Calculated properties

Task: estimate the PBE0-D3(BJ) result for the gas-phase reaction Pt(dmae)2 → Pt(dmae) + dmae (dmae: 2-dimethylaminoethoxo).
Answer: Pt-O bond distance to the departing ligand in the reactant complex 2.004 Å, Pt-N bond distance to the departing ligand in the reactant complex 2.047 Å, Σ(Wiberg-Mayer bond orders) to the leaving ligand 0.91, q_Bader(LG), reactant (LG = leaving group) -0.39 e and electronic dissociation energy to unrelaxed fragments 558 kJ mol⁻¹